Be3N2 in P63/mmc
functional: r2SCAN
heat of formation: -1.19 eV atom⁻¹
lab value: formation enthalpy = -136.5 kcal/mol (β, hexagonal, 298 K)

Ca2ZnSn in P4/mmm
functional: OFR2
heat of formation: -0.47 eV atom⁻¹

Na2CdSiSeTe3 in Cm
functional: r2SCAN
calculated direct gap Eg,dir: 0.997 eV

Mg-Sc-Pt compound MgScPt in No. 63, (001) biaxial strain, ε = -1.5%
functional: r2SCAN
lowest zone-center optical phonon frequency (negative if imaginary): 69.02 cm-1

Hf-Cu-Al compound HfCuAl in No. 187
functional: SevenNet-l3i5 (machine-learned potential)
elastic tensor component C44: 58.60 GPa
VRH Poisson's ratio: 0.337
polycrystalline longitudinal sound velocity: 4.649 km/s
polycrystalline shear wave velocity: 2.307 km/s
Debye temperature ΘD from the average sound velocity: 302.2 K

MoAgGa2 in P4/mmm
functional: PET-OMAD-S (machine-learned potential)
G_Hill: 60.66 GPa
modulus of elasticity (Hill average): 159.9 GPa
elastic tensor component C11: 205.7 GPa
elastic tensor component C12: 116.0 GPa
elastic tensor component C13: 120.5 GPa
elastic tensor component C33: 192.2 GPa

BaNiZnAl2 in I4mm
functional: r2SCAN
atomic volume: 21.3 Å3/atom

ZrTa3Si4Te4 in No. 107, (001) biaxial strain, ε = -1.2%
functional: r2SCAN+D3(BJ)
εzz (z normal to the (001) plane): 0.892 %